Computed values

compound  symmetry  system  method  remark  result
WAl8  I4/mmm  +1% biaxial strain in the (001) plane  r2SCAN+rVV10  -  N(E) within ~0.2 eV of E$_{F}$ 0.452 states/eV per atom; strain energy 1.692 meV atom⁻¹; half-trace of the in-plane stress tensor (compression negative) 1.698 GPa
Al$_{5}$Cu$_{3}$Ag$_{2}$  Cm  (100) plane strained biaxially by -1.6%  r2SCAN  -  N(E) within ~0.2 eV of E$_{F}$ 0.219 states/eV per atom; strain energy 5.093 meV atom⁻¹; half-trace of the in-plane stress tensor (compression negative) -3.473 GPa
V$_{3}$Hf$_{2}$N$_{5}$  P$\bar{6}$m2  -  mTASK  -  N(E) within ~0.2 eV of E$_{F}$ 0.346 states/eV per atom
InZr$_{2}$  Cmcm  -  r2SCAN  -  N(E) within ~0.2 eV of E$_{F}$ 0.879 states/eV per atom; Voigt–Reuss–Hill shear modulus 45.47 GPa; VRH-averaged elastic modulus E 118.1 GPa; Poisson's ratio (Voigt–Reuss–Hill average) 0.299; polycrystalline longitudinal sound velocity 4.658 km/s; shear sound speed (polycrystalline) 2.495 km/s
Mn$_{2}$PdFeN  P4/mmm  -  LDA  -  N(E) within ~0.2 eV of E$_{F}$ 1.239 states/eV per atom; spin polarization near the Fermi level 3.47 %; highest spin magnetic moment among all atomic sites 2.243 μ_B
LaCuO3  R-3c  -0.5% biaxial strain in the (0001) plane  r2SCAN  -  N(E) within ~0.2 eV of E$_{F}$ 0.246 states/eV per atom; strain energy 0.591 meV atom⁻¹; half-trace of the in-plane stress tensor (compression negative) -1.414 GPa
W$_{5}$Ti$_{4}$Ta  P4/mmm  -  HSE06  -  N(E) within ~0.2 eV of E$_{F}$ 1.195 states/eV per atom
Nb2Co  P-3m1  -3% biaxial strain in the (0001) plane  r2SCAN  -  N(E) within ~0.2 eV of E$_{F}$ 0.747 states/eV per atom; spin polarization near the Fermi level 32.42 %; highest spin magnetic moment among all atomic sites 1.414 μ_B
Ga$_{2}$Pd$_{4}$Mg$_{3}$  P$\bar{3}$m1  (0001) plane strained biaxially by +2.4%  r2SCAN+SOC  -  N(E) within ~0.2 eV of E$_{F}$ 0.346 states/eV per atom; half-trace of the in-plane stress tensor (compression negative) 4.982 GPa
infinite-layer CoCaO$_{2}$  P4/mmm  at 4 gigapascals  r2SCAN  doubtful  N(E) within ~0.2 eV of E$_{F}$ 0.686 states/eV per atom; mean magnitude of the group velocity on the Fermi surface 2.883 10⁵ m/s
MoPbSe$_{3}$Te  Pm  -  LDA  -  N(E) within ~0.2 eV of E$_{F}$ 0.659 states/eV per atom
Cu$_{3}$SbS$_{4}$  P$\bar{4}$3m  fixed Cu$_{3}$AsS$_{4}$ cell  PBEsol  -  N(E) within ~0.2 eV of E$_{F}$ 0.216 states/eV per atom
MnNiS2  P-4m2  -  vdW-DF-cx  -  N(E) within ~0.2 eV of E$_{F}$ 0.592 states/eV per atom; mean magnitude of the group velocity on the Fermi surface 2.880 10⁵ m/s
BiCo$_{2}$MgO$_{6}$  R3  (0001) plane strained biaxially by -3%  OFR2  -  N(E) within ~0.2 eV of E$_{F}$ 0.375 states/eV per atom
SnV$_{4}$C$_{2}$Se  P$\bar{6}$m2  -  r2SCAN  -  N(E) within ~0.2 eV of E$_{F}$ 0.671 states/eV per atom
AgCu$_{3}$  Pmmn  fixed Cu$_{3}$In cell  HSE06  -  N(E) within ~0.2 eV of E$_{F}$ 0.246 states/eV per atom
IrTi$_{5}$  C2/m  -  HISS  -  N(E) within ~0.2 eV of E$_{F}$ 0.768 states/eV per atom
SbSO  I4/mmm  -  r2SCAN  -  N(E) within ~0.2 eV of E$_{F}$ 0.066 states/eV per atom
Hf3Co2Li3  P-62m  on the lattice of Hf3Co2Cu3  HSE06  -  N(E) within ~0.2 eV of E$_{F}$ 0.479 states/eV per atom
Cu$_{5}$Rh  P$\bar{3}$m1  -  TM  -  N(E) within ~0.2 eV of E$_{F}$ 0.555 states/eV per atom
Rh$_{2}$Ta  Immm  fixed TaPd$_{2}$ cell  PBEsol  -  N(E) within ~0.2 eV of E$_{F}$ 1.118 states/eV per atom; mean magnitude of the group velocity on the Fermi surface 3.057 10⁵ m/s; Voigt–Reuss–Hill shear modulus 75.93 GPa; VRH-averaged elastic modulus E 205.2 GPa; Poisson's ratio (Voigt–Reuss–Hill average) 0.351; polycrystalline longitudinal sound velocity 4.858 km/s
Hf$_{5}$Te$_{4}$  I4/m  -  r2SCAN+SOC  -  N(E) within ~0.2 eV of E$_{F}$ 0.537 states/eV per atom
Mo$_{5}$Mn$_{4}$Ta  P4/mmm  -  r2SCAN  doubtful  N(E) within ~0.2 eV of E$_{F}$ 0.965 states/eV per atom; spin polarization near the Fermi level 40.62 %; Voigt–Reuss–Hill shear modulus 49.19 GPa; VRH-averaged elastic modulus E 133.5 GPa; C$_{11}$ 224.1 GPa; C$_{12}$ 143.7 GPa
Heusler Zn$_{2}$AgAu  -  -  v2-sregTM  -  N(E) within ~0.2 eV of E$_{F}$ 0.240 states/eV per atom; mean magnitude of the group velocity on the Fermi surface 14.20 10⁵ m/s
2H-tantalum ditelluride  P6$_{3}$/mmc  -  LDA  -  N(E) within ~0.2 eV of E$_{F}$ 0.949 states/eV per atom
Sn$_{2}$GaAu$_{2}$  Cmc2$_{1}$  -  HSE06  -  N(E) within ~0.2 eV of E$_{F}$ 0.221 states/eV per atom
SrAg$_{4}$CS  P$\bar{6}$m2  -  r2SCAN  -  N(E) within ~0.2 eV of E$_{F}$ 0.216 states/eV per atom
CoTi  Pm$\bar{3}$m  -1.2% [111] uniaxial strain  PBEsol+SOC  -  N(E) within ~0.2 eV of E$_{F}$ 1.175 states/eV per atom; highest spin magnetic moment among all atomic sites 0.681 μ_B; largest absolute orbital contribution to an atom's magnetic moment 0.025 μ_B
La3Cu2Sn4  C2/m  -1% biaxial strain in the (100) plane  PBEsol  -  N(E) within ~0.2 eV of E$_{F}$ 0.434 states/eV per atom; strain energy 2.599 meV atom⁻¹; half-trace of the in-plane stress tensor (compression negative) -1.628 GPa
Sc$_{5}$GeS$_{4}$  I4/m  -  revTPSS  -  N(E) within ~0.2 eV of E$_{F}$ 0.421 states/eV per atom
InCoMn$_{2}$N  P4/mmm  (001) plane strained biaxially by -1%  r2SCAN  doubtful: the result may owe much to the strain of another method's geometry  N(E) within ~0.2 eV of E$_{F}$ 0.849 states/eV per atom; spin polarization near the Fermi level -44.17 %; highest spin magnetic moment among all atomic sites 2.825 μ_B
tungsten  Pm$\bar{3}$n  -2% [111] uniaxial strain  r2SCAN  doubtful: the average over energy may be far from the value at the Fermi level itself, and can even change the other way  N(E) within ~0.2 eV of E$_{F}$ 0.325 states/eV per atom